First-principles data

- BaPtIn3 (P4/nmm), (100) surface, 4.8 Å film: r2SCAN+SOC (remark: doubtful: it includes the strain energy of another functional's geometry) surface formation energy 0.69 J m⁻²
- orthorhombic CuGeO3 (Pmma), Zn substituting for Ge, 1 in 8: r2SCAN+rVV10 (remark: not the ground state) calculated occupied-unoccupied gap 0.193 eV
- Ag2GaAl6 (C2/m), (100) facet, 8.5 Å thin film: hybrid DFT (HSE06) average DOS within approximately ±0.2 eV of the Fermi level 0.322 states/eV per atom
- Ga8N7P (Cm), neutral Ga vacancy (site 3 of 6), 32-atom cell, from the pure elements: MACE-MPA-0 (machine-learned potential) E_form 2.79 eV
- Mg5SSe4 (I-4): PET-MAD-S 1.6 (machine-learned potential) GH 18.07 GPa, E_Hill 48.29 GPa, elastic stiffness c11 68.64 GPa, elastic stiffness c12 36.29 GPa, elastic stiffness c13 42.41 GPa, elastic stiffness c33 62.59 GPa
- Ti4Cu3O12 (Im-3), neutral O interstitial, 38-atom cell: optB88-vdW average DOS within approximately ±0.4 eV of the Fermi level 0.303 states/eV per atom
- cesium hexabromotungstate(IV) (Cs2WBr6) (Fm-3m), (110) facet, 11.2 Å thin film: DFT (r2SCAN) average DOS within approximately ±0.2 eV of the Fermi level 1.497 states/eV per atom
- RhCoPt2 (R-3m): DFT (LDA) (remark: doubtful: it includes the strain energy of another functional's geometry) ΔHf 0.02 eV/atom
- In8Ga4Sb5P7 (C2): DFT (LDA) (remark: doubtful: it includes the strain energy of another functional's geometry) ΔHf -0.15 eV/atom
- MgCrP2O7 (C2): PBEsol+DMFT largest long-lived d-shell local moment in the paramagnetic state 3.928 Bohr magnetons, instantaneous d-shell moment (maximum over sites) 3.967 Bohr magnetons
- Hf2PtAl2 (P4/mbm), Ga substituting for Al (Ga_{Al}), on 1 of 16 sublattice sites: r2SCAN+SOC (remark: doubtful: it includes the strain energy of another functional's geometry) substitution energy E_sub -0.08 eV
- Sc4Nb4Bi3As (Amm2): SevenNet-l3i5 (machine-learned potential) ΔHf -0.42 eV/atom
- Ag3AsSe4 (P-43m), S substituting for Se (S_{Se}), on 1 of 16 sublattice sites: HSEsol average DOS within approximately ±0.4 eV of the Fermi level 0.222 states/eV per atom
- MgZr3 (R-3m), (11-20) facet, 12.7 Å thin film: DFT (r2SCAN) mean NN distance 3.088 angstrom, z_max − z_min of the slab's atomic positions 10.99 angstrom, smallest interatomic separation 3.026 angstrom
- Nb6VAl (Pm-3): DFT (LDA) average DOS within approximately ±0.4 eV of the Fermi level 1.084 states/eV per atom
- MgHgTe2 (Pmn2_1), (100) facet, 11.5 Å thin film: hybrid DFT (HSE06) calculated electronic band gap 2.01 eV